LuKCs2Cl6 (Fm-3m, cubic) / r2SCAN+rVV10 / incompressibility 22 GPa
K2TiF6 (P-3m1) / r2SCAN+rVV10 / incompressibility 39 GPa
In3PtBa (I4mm, tetragonal) / DFT (r2SCAN) / incompressibility 59 GPa